{"compound": "disordered RuO2 layer on Ru(0001), with 3.8 OH per nm² (a model of ruthenium's native oxide)", "system": "reaction Ru(EtCp)2 → C14H17Ru* + H* (by C-H scission; Ru(EtCp)2 = bis(ethylcyclopentadienyl)ruthenium) at a full inhibitor layer of butylphosphonic acid (bound by BuPO3H2 + OH* → PC4H10O3* + H2O; 3.8 per nm²), 1.57 nm² cell, gas at 10 Pa", "method": "transition-state theory on r2SCAN+rVV10", "remark": "not checked against measurements; one patch of a glass that a learned potential made; the product can fall back, so it assumes a further step that takes 1 s; with estimated vibrations", "base-10 logarithm of the per-site net rate in s⁻¹ at 150 °C, assuming no competing reactions": -27.5, "base-10 logarithm of the per-site net rate in s⁻¹ at 250 °C, assuming no competing reactions": -25.0, "base-10 logarithm of the per-site net rate in s⁻¹ at 350 °C, assuming no competing reactions": -23.3}
{"compound": "OH/H-terminated Si(100)-(2×1) (one of each per dimer, all OH on the same side of the dimer row)", "system": "reaction O-H* + Ru(tmm)(CO)3 → O-Ru(CO)3(tmm·H)* (Ru(tmm)(CO)3 = tricarbonyl(trimethylenemethane)ruthenium) at a full inhibitor layer of (dimethylamino)trimethylsilane (bound by SiMe3(NMe2) + H* → SiC3H9* + C2H7N; 3.4 per nm²), less one molecule per cell,, 1.18 nm² periodic slab, gas held at 10 Pa", "method": "transition-state theory on HSE06-D3(BJ)//r2SCAN+rVV10", "remark": "not checked against measurements; the product can fall back, so it assumes a further step that takes 1 s; with estimated vibrations", "base-10 logarithm of the per-site net rate in s⁻¹ at 150 °C, assuming no competing reactions": -17.1, "base-10 logarithm of the per-site net rate in s⁻¹ at 250 °C, assuming no competing reactions": -16.5, "base-10 logarithm of the per-site net rate in s⁻¹ at 350 °C, assuming no competing reactions": -16.1}
{"compound": "bare TiN(100)", "system": "reaction Ru(EtCp)2 → C14H17Ru* + H* (by C-H scission, on the surface's metal atoms; Ru(EtCp)2 = bis(ethylcyclopentadienyl)ruthenium) at a full inhibitor layer of 1-octanethiol (bound by OctSH → C8H17S* + ½ H2; 5.6 per nm²), less one molecule per cell,, 1.78 nm² cell, gas at 10 Pa", "method": "transition-state theory on rev-vdW-DF2//r2SCAN+rVV10", "remark": "not checked against measurements; from a constrained structure, not a true saddle; the final products' energy is unknown; the reference layer relaxed to a lower form; with estimated vibrations", "base-10 logarithm of the per-site net rate in s⁻¹ at 150 °C, assuming no competing reactions": -32.8, "base-10 logarithm of the per-site net rate in s⁻¹ at 250 °C, assuming no competing reactions": -26.7, "base-10 logarithm of the per-site net rate in s⁻¹ at 350 °C, assuming no competing reactions": -22.5}
{"compound": "pristine W(110)", "system": "reaction SiH3(NiPr2) → SiH2(NiPr2)* + H* (SiH3(NiPr2) = (diisopropylamino)silane) at a full inhibitor layer of butanethiol (bound by BuSH → C4H9S* + ½ H2; 6.1 per nm²), 1.48 nm² periodic slab, gas held at 10 Pa", "method": "transition-state theory on optB88-vdW//r2SCAN+rVV10", "remark": "not checked against measurements; from a constrained structure, not a true saddle; the final products' energy is unknown; with estimated vibrations", "base-10 logarithm of the per-site net rate in s⁻¹ at 150 °C, assuming no competing reactions": -67.9, "base-10 logarithm of the per-site net rate in s⁻¹ at 250 °C, assuming no competing reactions": -55.3, "base-10 logarithm of the per-site net rate in s⁻¹ at 350 °C, assuming no competing reactions": -46.6}
{"compound": "amorphous HfO2 film surface with an areal OH density of 6.7/nm²", "system": "reaction O-H* + HfCp(OMe)3 → O-Hf(OMe)3* + CpH (HfCp(OMe)3 = (cyclopentadienyl)trimethoxohafnium) at a full inhibitor layer of acetic acid (bound by AcOH + OH* → C2H3O2* + H2O; 6.7 per nm²), less one molecule per cell,, 1.19 nm² periodic slab, gas held at 10 Pa", "method": "transition-state theory on HSE06-D3(BJ)//r2SCAN+rVV10", "remark": "not checked against measurements; a surface atom is drawn up, over an unknown barrier; an unconfirmed saddle; one patch of a glass that a learned potential made; with estimated vibrations", "base-10 logarithm of the per-site net rate in s⁻¹ at 150 °C, assuming no competing reactions": -18.7, "base-10 logarithm of the per-site net rate in s⁻¹ at 250 °C, assuming no competing reactions": -16.5, "base-10 logarithm of the per-site net rate in s⁻¹ at 350 °C, assuming no competing reactions": -15.0}
{"compound": "bare Ru(0001)", "system": "reaction [C8H19O3P]* + Ru(tmm)(CO)3 → [C8H19O3P]Ru(tmm)(CO)2* + CO (Ru(tmm)(CO)3 = tricarbonyl(trimethylenemethane)ruthenium) at a full inhibitor layer of octylphosphonic acid (bound by OctPO3H2 → PC8H18O3* + ½ H2; 5.7 per nm²), 1.57 nm² cell, gas at 10 Pa", "method": "transition-state theory on r2SCAN+rVV10", "remark": "not checked against measurements; a structure isn't fully relaxed; an inhibitor lifts off the surface, over an unknown barrier; from a constrained structure, not a true saddle; the final products' energy is unknown; with estimated vibrations", "base-10 logarithm of the per-site net rate in s⁻¹ at 150 °C, assuming no competing reactions": -45.5, "base-10 logarithm of the per-site net rate in s⁻¹ at 250 °C, assuming no competing reactions": -37.1, "base-10 logarithm of the per-site net rate in s⁻¹ at 350 °C, assuming no competing reactions": -31.3}
{"compound": "pristine Cu(111)", "system": "reaction RuO4 → RuO3* + O* at a full inhibitor layer of butyltrihydroxysilane (bound by Si(nBu)(OH)3 → SiC4H11O3* + ½ H2; 5.4 per nm²), 1.48 nm² periodic slab, gas held at 10 Pa", "method": "transition-state theory on rev-vdW-DF2//r2SCAN+rVV10", "remark": "not checked against measurements; a higher saddle may lie on the way; from a constrained structure, not a true saddle; the inhibitors move aside, over an unknown barrier; the product can fall back, so it assumes a further step that takes 1 s; the reference layer relaxed to a lower form; with estimated vibrations", "base-10 logarithm of the per-site net rate in s⁻¹ at 150 °C, assuming no competing reactions": -44.3, "base-10 logarithm of the per-site net rate in s⁻¹ at 250 °C, assuming no competing reactions": -38.2, "base-10 logarithm of the per-site net rate in s⁻¹ at 350 °C, assuming no competing reactions": -34.0}
{"compound": "bare TiC(100) surface", "system": "reaction [C4H9S]* + Hf(NMe2)4 → NMe2* + [C4H9S]Hf(NMe2)3 (Hf(NMe2)4 = tetrakis(dimethylamido)hafnium) at a full inhibitor layer of butanethiol (bound by BuSH → C4H9S* + H*; 2.5 per nm²), 1.21 nm² periodic slab, gas held at 10 Pa", "method": "transition-state theory on r2SCAN+rVV10", "remark": "not checked against measurements; from a constrained structure, not a true saddle; the separated products may be too high; the true top may be higher; with estimated vibrations", "base-10 logarithm of the per-site net rate in s⁻¹ at 150 °C, assuming no competing reactions": -10.0, "base-10 logarithm of the per-site net rate in s⁻¹ at 250 °C, assuming no competing reactions": -9.2, "base-10 logarithm of the per-site net rate in s⁻¹ at 350 °C, assuming no competing reactions": -8.6}
{"compound": "amorphous Ta2O5 with 4.7 OH per nm²", "system": "reaction MoCl5 → MoCl4* + Cl* at a full inhibitor layer of acetylacetone (enol) (bound by Hacac + OH* → C5H7O2* + H2O; 3.1 per nm²), 1.27 nm² cell, gas at 10 Pa", "method": "transition-state theory on optB88-vdW//r2SCAN+rVV10", "remark": "not checked against measurements; a product has no bond to the surface, and might desorb; a surface atom is drawn up, over an unknown barrier; from a constrained structure, not a true saddle; one patch of a glass that a learned potential made; other bonds change too; the product can fall back, so it assumes a further step that takes 1 s; the slab has a lower form; with estimated vibrations", "base-10 logarithm of the per-site net rate in s⁻¹ at 400 °C, assuming no competing reactions": 2.9, "base-10 logarithm of the per-site net rate in s⁻¹ at 550 °C, assuming no competing reactions": 0.8}
{"compound": "amorphous SiO2 film surface with an areal OH density of 4.1/nm²", "system": "reaction Co(CO)3(NO) → Co(CO)2(NO)* + CO at a full inhibitor layer of (dimethylamino)trimethylsilane (bound by SiMe3(NMe2) + H* → SiC3H9* + C2H7N; 2.8 per nm²), less one molecule per cell,, 1.45 nm² periodic slab, gas held at 10 Pa", "method": "transition-state theory on ωB97M-V//r2SCAN+rVV10", "remark": "not checked against measurements; from a constrained structure, not a true saddle; its electronic state is in doubt; one patch of a glass that a learned potential made; the slab has a lower form; with estimated vibrations", "base-10 logarithm of the per-site net rate in s⁻¹ at 150 °C, assuming no competing reactions": -6.5, "base-10 logarithm of the per-site net rate in s⁻¹ at 250 °C, assuming no competing reactions": -5.1, "base-10 logarithm of the per-site net rate in s⁻¹ at 350 °C, assuming no competing reactions": -4.1}
{"compound": "amorphous WO3 with 4.1 OH/nm² (model of the native oxide on W)", "system": "reaction MoCl5 → MoCl4* + Cl* at a full inhibitor layer of acetic acid (bound by AcOH + OH* → C2H3O2* + H2O; 3.4 per nm²), 1.46 nm² periodic slab, gas held at 10 Pa", "method": "transition-state theory on r2SCAN+rVV10", "remark": "not checked against measurements; one patch of a glass that a learned potential made; the product can fall back, so it assumes a further step that takes 1 s; with estimated vibrations", "base-10 logarithm of the per-site net rate in s⁻¹ at 250 °C, assuming no competing reactions": -0.9, "base-10 logarithm of the per-site net rate in s⁻¹ at 400 °C, assuming no competing reactions": -3.7, "base-10 logarithm of the per-site net rate in s⁻¹ at 550 °C, assuming no competing reactions": -5.5}
{"compound": "amorphous Al2O3 film surface with an areal OH density of 7.2/nm²", "system": "reaction MoCl5 → MoCl5* (between the inhibitors) at a full inhibitor layer of bis(dimethylamino)dimethylsilane (bound by SiMe2(NMe2)2 + H* → SiC4H12N* + C2H7N; 1.8 per nm²), 1.11 nm² periodic slab, gas held at 10 Pa", "method": "transition-state theory on optB88-vdW//r2SCAN+rVV10", "remark": "not checked against measurements; from a constrained structure, not a true saddle; one patch of a glass that a learned potential made; the product can fall back, so it assumes a further step that takes 1 s; the slab has a lower form; the top may be a constrained point on the way into the layer; with estimated vibrations", "base-10 logarithm of the per-site net rate in s⁻¹ at 250 °C, assuming no competing reactions": 2.5, "base-10 logarithm of the per-site net rate in s⁻¹ at 400 °C, assuming no competing reactions": -1.2, "base-10 logarithm of the per-site net rate in s⁻¹ at 550 °C, assuming no competing reactions": -3.6}
{"compound": "bare Mo(110)", "system": "reaction Mo(CO)6 → Mo(CO)5* + CO* at a full inhibitor layer of octylphosphonic acid (bound by OctPO3H2 → PC8H18O3* + ½ H2; 5.9 per nm²), less one molecule per cell,, 1.54 nm² cell, gas at 10 Pa", "method": "transition-state theory on optB88-vdW//r2SCAN+rVV10", "remark": "not checked against measurements; from a constrained structure, not a true saddle; other bonds change too; the final products' energy is unknown; the inhibitors move aside, over an unknown barrier; the reference layer relaxed to a lower form; the top may be a constrained point on the way into the layer; with estimated vibrations", "base-10 logarithm of the per-site net rate in s⁻¹ at 150 °C, assuming no competing reactions": -53.4, "base-10 logarithm of the per-site net rate in s⁻¹ at 250 °C, assuming no competing reactions": -43.9, "base-10 logarithm of the per-site net rate in s⁻¹ at 350 °C, assuming no competing reactions": -37.4}
{"compound": "wurtzite CoO(0001) with 5.7 bridging OH per nm² (a model of cobalt's native oxide)", "system": "reaction Ru(tmm)(CO)3 → C7H5O3Ru* + H* (by C-H scission, and then H2O leaves to the gas; Ru(tmm)(CO)3 = tricarbonyl(trimethylenemethane)ruthenium) at a full inhibitor layer of butanethiol (bound by BuSH + OH* → C4H9S* + H2O; 5.7 per nm²), less one molecule per cell,, 1.40 nm² cell, gas at 10 Pa", "method": "transition-state theory on r2SCAN+rVV10", "remark": "not checked against measurements; from a constrained structure, not a true saddle; the highest top is that of the by-product's leaving; the true top may be higher; with estimated vibrations", "base-10 logarithm of the per-site net rate in s⁻¹ at 150 °C, assuming no competing reactions": -36.0, "base-10 logarithm of the per-site net rate in s⁻¹ at 250 °C, assuming no competing reactions": -29.3, "base-10 logarithm of the per-site net rate in s⁻¹ at 350 °C, assuming no competing reactions": -24.7}
{"compound": "Cu2O(100) with 5.6 bridging OH per nm² (a model of copper's native oxide)", "system": "reaction O-H* + hexyne → O-(hexyne·H)* (with one of the surface's O pulled off it and onto the C; hexyne = 3-hexyne), 1.43 nm² cell, gas at 10 Pa", "method": "transition-state theory on HSE06-D3(BJ)//r2SCAN+rVV10", "remark": "r2SCAN+rVV10 missed its lab check on sticking probabilities; a lower path may exist", "base-10 logarithm of the per-site net rate in s⁻¹ at 150 °C, assuming no competing reactions": -15.2, "base-10 logarithm of the per-site net rate in s⁻¹ at 250 °C, assuming no competing reactions": -12.5, "base-10 logarithm of the per-site net rate in s⁻¹ at 350 °C, assuming no competing reactions": -10.7, "base-10 logarithm of the per-site net rate in s⁻¹ at 450 °C, assuming no competing reactions": -9.4}
{"compound": "β-Si3N4(0001) with 6.0 OH and 6.0 NH per nm², carrying the product of O-H* + RuCpEt(CO)2 → O-Ru(C5H5)(CO)2* + C2H6", "system": "reaction Ru(C5H5)(CO)2* + H2 → RuH(C5H5)(CO)2* + H* (with that H on an atom that held the fragment), 1.50 nm² cell, gas at 10 Pa", "method": "transition-state theory on HSE06-D3(BJ)//r2SCAN+rVV10", "remark": "not checked against measurements; a by-product's leaving isn't counted; a product has no bond to the surface, and might desorb; other bonds change too; the slab has a lower form", "base-10 logarithm of the per-site net rate in s⁻¹ at 150 °C, assuming no competing reactions": -13.7, "base-10 logarithm of the per-site net rate in s⁻¹ at 250 °C, assuming no competing reactions": -10.4, "base-10 logarithm of the per-site net rate in s⁻¹ at 350 °C, assuming no competing reactions": -8.2, "base-10 logarithm of the per-site net rate in s⁻¹ at 450 °C, assuming no competing reactions": -6.6}